Simulation summary

Crystal; Space group; Case; Method; Result
Sr3Pd2P4 (strontium palladium phosphide); C2/m, No. 12; -; DFT-r2SCAN; interband ε_2 averaged over 800–2500 nm 9.0
Zr4RuCu3; P4/mmm; -; DFT-r2SCAN; volume per atom 17 Å^3/atom
CsSc5S8 (cesium scandium sulfide); C2/m, No. 12; -; DFT-r2SCAN; "conduction-band density-of-states effective mass 2.5 m₀; effective density of states at the conduction band edge at 300 K 9.9e+19 cm⁻³; energy separation to the next conduction band 0.29 eV; hole mass 0.78 m₀; hole density-of-states effective mass 1.5 m₀; N_v at 300 K 4.4e+19 cm⁻³"
MnFe6Ge (manganese iron germanide); P-6m2, No. 187; -; DFT-r2SCAN; "ρλ along the worst axis 20.1 ×10⁻¹⁶ Ω m²; transport spin polarization 52 %"
Cu5RuBr12 (copper ruthenium bromide); C2/m, No. 12; 99Ru nuclear gamma resonance (NGR) spectrum; r2SCAN+rVV10; "Ru isomer shift δ (vs. Ru metal) -0.70 mm/s; quadrupole coupling eQV_zz at the Ru site 0.57 mm/s; V_zz(Ru) 7.33 ×10²¹ V/m²; EFG asymmetry parameter η at the Ru site 0.72"
ScNpCl6 (scandium neptunium chloride); C2/m, No. 12; -; DFT-HSE06; calculated smallest valence-to-conduction band separation at the same k-point 3.00 eV
Y2NiIr3P4 (yttrium nickel iridium phosphide); P-4m2, No. 115; 193Ir nuclear gamma resonance (NGR) spectrum; DFT-r2SCAN; site-averaged isomer shift δ_IS (rel. to Ir metal) 0.44 mm/s
intermetallic NiPdAl2; P4/mmm, No. 123; -; DFT-r2SCAN; "Ni 3d PDOS at E_F (states/eV/Ni atom) 0.51; Pd 4d PDOS at E_F (states/eV/Pd atom) 0.18; Al 3p PDOS at E_F (states/eV/Al atom) 0.26"
C10H10N8O6S; C2/c; -; r2SCAN with spin–orbit coupling; "hole-band spin splitting 0.00 meV; valence-band spin-splitting coefficient α 0.00 eV Å; spin splitting of the conduction band 0.00 meV; conduction band spin splitting parameter α_c 0.00 eV Å"
Sc6Al2ON; Fm-3m; -; DFT-r2SCAN; electronic density of states at the Fermi level N(E_F) 0.55 per eV per atom
La2Ru3Ge (lanthanum ruthenium germanide); R-3m, No. 166; -; DFT-r2SCAN; "mean Bader basin volume V_Bader of La 19.6 Å3; mean Bader basin volume V_Bader of Ru 19.2 Å3; mean Bader basin volume V_Bader of Ge 16.4 Å3"
CaYCo4P4 (calcium yttrium cobalt phosphide); P4/mmm, No. 123; -; DFT-r2SCAN; "ρλ along the worst axis 17.0 ×10⁻¹⁶ Ω m²; transport spin polarization 25 %"
CaPt2Si3; C2/m; -; DFT-r2SCAN; "reflectivity at 450 nm 49 %; reflectivity at 550 nm 53 %; reflectivity at 633 nm 56 %; reflectivity at 650 nm 56 %"
intermetallic Pd6Cu5Sn; Cmmm, No. 65; -; DFT-r2SCAN; "interband contribution to ε_2 at 3 eV 9.9; interband contribution to ε_2 at 5 eV 5.5"
Tl2HfI2Br4; C2/m, No. 12; -; r2SCAN+rVV10; "average Bader charge of Tl 0.71 e; average Bader charge of Hf 2.24 e; average Bader charge of I -0.56 e; average Bader charge of Br -0.64 e"
RbKCrO3 (rubidium potassium chromium oxide); P-1, No. 2; -; r2SCAN+U shifted to the HSE06 gap; "n_∞ 1.82; ε_∞ 3.33; refractive index at 589 nm 1.86; optical birefringence (λ → ∞) 0.144; birefringence (λ = 589 nm) 0.162; reciprocal dispersive power 29"